## reaction of adsorbed MoF<sub>6</sub> with adsorbed BH<sub>2</sub> to form adsorbed MoF<sub>5</sub> and BH<sub>2</sub>F on Mo(111)
RPBE//rev-vdW-DF2 results
remark: the path may rise further; only an estimate, as no saddle converged
transition-state energy relative to the separately adsorbed reactants: 0.72 eV

## the reaction Ni(dmap)2(g) → Ni(s) + 3 C(s) + CO2(g) + N2(g) + 6 CH4(g), dmap: 1-dimethylamino-2-propoxide
RPBE//rev-vdW-DF2 results
remark: this method missed its lab check, putting depositions too far uphill
ΔE<sub>elec</sub> of reaction: -5.11 eV
Gibbs free energy of reaction at 200 °C and 1 bar partial pressure of each gas: -10.76 eV
Gibbs free energy of reaction at 300 °C and 1 bar partial pressure of each gas: -11.80 eV
Gibbs free energy of reaction at 400 °C and 1 bar partial pressure of each gas: -12.83 eV

## (Zn, Mo) co-doped layered hexagonal AlN with 25% Zn and 8.33% Mo on the cation sites, layers held flat, fully relaxed Al<sub>32</sub>Zn<sub>12</sub>Mo<sub>4</sub>N<sub>48</sub> supercell, one special quasi-random structure
r²SCAN+rVV10 results
remark: an electronic state is unsure
effective coordination number of nitrogen: 4.2
average first-shell bond length of N: 1.959 angstrom

## In-Ga-Zn oxide (amorphous, 5:1:6 metal atomic ratio), O atom (bonded to 3 In and 1 Zn; to 3 In without the defect; 2.72 Å from the defect) at an O vacancy with one H 2.5 Å away (charge -1; as H on metal; the missing O was bonded to 3 In; the metals nearest to the vacant site are In at 1.9 Å, In at 2.2 Å, In at 2.4 Å, In at 2.5 Å and Ga at 3.6 Å)
LAK on r²SCAN geometries results
remark: such values missed their lab check; a learned potential made the glass; it may ionize in a larger cell; metals trap two of the electrons, and in HSE06 such forms are almost never as stable as charge +1; includes a lasting rearrangement of the glass
C_Q(¹⁷O): 1.73 MHz

## Ge•(Si₂Ge) dangling bond near the relaxed Si<sub>0.5</sub>Ge<sub>0.5</sub>(001)/SiO<sub>2</sub> boundary, 0.9 Å into the Si0.5Ge0.5 from interface 1, total charge 0, reaction: Ge-H + HF → Ge-F + H2
r²SCAN+rVV10 results
remark: one path at one site in one model; not checked against measurements
E<sub>TS</sub> − E<sub>IS</sub>: 1.79 eV
E<sub>TS</sub> − E<sub>FS</sub>: 0.91 eV
energy of the final state relative to the initial state: 0.88 eV

## Si-Ge bond oxidation in an aqueous medium with HO<sub>2</sub>⁻ as the oxidant (SiGe represented by a SiF<sub>3</sub>-Ge(GeH<sub>3</sub>)<sub>3</sub> cluster), 3 addl. explicit H2O, 1 M etchant, alt. path (not lowest found), stepwise oxidation
LC-ωPBE-D3(BJ)/SMD//B3LYP-D4 results
remark: this method missed its lab check; rough, as a constrained structure stands in for a saddle; ωB97M-V's barriers for Ge and SiGe are far above those from measured etch rates
ΔG‡ at 25 °C (maximum rise in G from the reactants or any prior minimum): 71.0 kJ mol⁻¹

## Ir(CH<sub>2</sub>CHCH<sub>2</sub>)* scission to Ir(CH<sub>2</sub>CHCH)* + H* on Si-terminated IrSi (011) (axis convention b < a < c) precovered by 2.5 Cl nm⁻², 1.57 nm² of surface per periodic cell
optB88-vdW//rev-vdW-DF2 results
remark: this method puts whole depositions too far uphill
ΔE<sub>r</sub> (each adsorbed species calculated separately): 0.74 eV

## cubic SrTiO<sub>3</sub> (Pm-3m), Pd at an interstitial site
DD-RSH-CAM results
remark: a lower state may be missing; less sure for a partly filled d or f shell; this method missed its lab check
(+1/+2) charge transition level above the VBM: 3.17 eV
(+1/+2) charge transition level below the CBM: 1.10 eV
(0/+1) charge transition level above the VBM: 3.96 eV
(0/+1) charge transition level below the CBM: 0.31 eV

## Nb<sub>3</sub>Al (Pm-3n), reconfigured defect derived from N substituting for Nb
r²SCAN + defect scattering theory results
remark: not checked against measurements; the lattice has imaginary phonons in one or more functionals; may not be converged with the cell's size; a host atom left its site as it relaxed; may depend on the cell's size
Δρ<sub>0</sub>/c in the dilute limit: 64.1 μΩ cm per at.%

## amorphous Ga-Zn oxide (Ga:Zn = 5:1), O atom (bonded to 2 Ga and 1 Zn; 2.94 Å from the defect) at an O vacancy holding two H (charge 0; as two H on metals; the missing O was bonded to 3 Ga; nearest metals Ga at 1.8 Å, Ga at 2.1 Å, Ga at 2.2 Å, Ga at 3.1 Å and Zn at 3.4 Å)
HSE06 on r²SCAN geometries results
remark: such values missed their lab check; a learned potential made the glass
C_Q(¹⁷O): 4.69 MHz

## monoclinic HfO2 (P21/c), Nb on Hf's site next to interstitial H, charge -1, spin 1/2, about C1 symmetry, nucleus: O with 2 Hf at 2.02 to 2.11 Å and 1 Nb at 2.08 Å, 2.08 Å from the atom with the most spin
HSE06 results
¹⁷O principal hyperfine coupling constant (smallest in magnitude): -4.11 MHz
¹⁷O A-tensor eigenvalue of intermediate magnitude: 7.25 MHz
¹⁷O A-tensor eigenvalue of largest magnitude: 8.45 MHz
core-polarization contribution to the ¹⁷O isotropic hyperfine coupling constant: 1.62 MHz

## NH<sub>2</sub>O⁻ attack on SiH<sub>2</sub>(SiH<sub>3</sub>)-H (a cluster representing silicon) with Si–H cleavage in water, explicit solvation by 3 further H2O, 1 mol dm⁻³ etchant, by an associative mechanism
r²SCAN-D4/SMD//B3LYP-D4 results
remark: this method missed its lab check
Gibbs free energy of association of the separated reactants into the reactant complex at 25 °C: 20.4 kJ mol⁻¹
G(TS1) − G(separated reactants) for Si–O formation at 25 °C: 31.8 kJ mol⁻¹
Gibbs free energy of the intermediate (adduct) relative to the separated reactants at 25 °C: 9.0 kJ mol⁻¹
Gibbs free energy of TS2 (Si–H bond cleavage with H transfer) relative to the separated reactants at 25 °C: 57.4 kJ mol⁻¹
ΔG<sub>PC</sub> relative to isolated reactants (T = 25 °C): -51.7 kJ mol⁻¹